Calculated properties

Q: What does DFT (r2SCAN) give for Yb<sub>5</sub>Pb<sub>3</sub> (P6<sub>3</sub>/mcm)?
A: The theoretical band gap is 0.0 eV.

Task: estimate the r2SCAN+U result for Ti6O11 (Amm2).
Answer: theoretical band gap 0.0 eV